Task: estimate the HSE06 result for TaRu in #59 (using the MoRu cell parameters).
Answer: theoretical bandgap 0.00 eV

Q: What does HSE06 give for NaLi₂V₃O₆ in #8 (using the NaLi₂Nb₃O₆ cell parameters)?
A: The theoretical bandgap is 0.69 eV.

Q: What does HISS give for Mg2Hg5Te7 in R3m?
A: The theoretical bandgap is 0.62 eV.

Q: What does r2SCAN+rVV10 give for Pt₄AuCuSn₂ in #38?
A: The theoretical bandgap is 0.00 eV.

Q: What does PBEsol give for SnHfSi2O8 in C2/m (on the lattice of SnGeSi2O8)?
A: The theoretical bandgap is 3.55 eV.

Task: estimate the DD-r2SCANH result for MgZnO₂ in #123 (P = 5 GPa).
Answer: theoretical bandgap 4.73 eV
Experiment gives Mg0.5Zn0.5O (alloy) a band gap of 4.5 eV (film).

Task: estimate the r2SCAN result for KSbTe₂ in #99.
Answer: theoretical bandgap 0.34 eV

Task: estimate the r2SCAN result for CsNaMg₂Sb₂ in #99.
Answer: theoretical bandgap 1.28 eV

Task: estimate the HSE06 result for Sc₂SnO₂ in #139.
Answer: theoretical bandgap 0.00 eV

Task: estimate the PBEsol+SOC result for SrLaFe in Cmcm.
Answer: theoretical bandgap 0.00 eV

Q: What does HSE06 give for copper(I) nitrate in #167?
A: The theoretical bandgap is 2.06 eV.

Task: estimate the HSE06+D3(BJ) result for NbSn₂PtSe₈ in #10 (using the NbSn₂PtS₈ cell parameters).
Answer: theoretical bandgap 0.00 eV

Q: What does LDA give for WOF₃ in #63?
A: The theoretical bandgap is 0.00 eV.

Task: estimate the HSEsol+SOC result for CdHg₃O₄ in #6 ((010)-plane biaxial strain: +2%, cell clamped out of plane).
Answer: theoretical bandgap 1.31 eV

Q: What does HSE06 give for BaYAuTe₃ in #63 (using the BaLaAuTe₃ cell parameters)?
A: The theoretical bandgap is 1.39 eV.

Q: What does HSE06 give for ScRu3B2 in P6/mmm?
A: The theoretical bandgap is 0.00 eV.